r2SCAN run on Ca2Fe7O11 (110) [C2/m], O termination above FeO (out of FeO2) and O, from the bulk band edges finished: electron affinity = 4.35 eV
r²SCAN+rVV10 with HSE06 band edges run on stannite-type Cu2CdSnTe4, antisite cadmium on the copper sublattice, in the growth that favours it most finished: formation energy with Fermi level in mid gap = 0.40 eV
r2SCAN run on 3R-silver aluminium oxide, neutral missing aluminum atom, Al-rich finished: unrelaxed formation energy = 12.93 eV, change of net moment = 2.9 μB
HSE06 run on lead zirconate titanate 50/50 (Pb2ZrTiO6) [R3m], (11-20) surface, O termination above a half layer of O and Pb2ZrTiO2, from the bulk band edges finished: ionization potential = 5.38 eV